Simulation summary

| compound | space group | theory | remark | alloy formation enthalpy from the Immm parent compounds Hf2PdSi2 and Ta2PdSi2 [meV atom⁻¹] |
|---|---|---|---|---|
| HfTa3Pd2Si4 | Cm | optB88-vdW | doubtful: it includes the strain energy of another functional's geometry | -10.97 |
| HfTaPdSi2 | Cm | RPA@r2SCAN | - | -18.77 |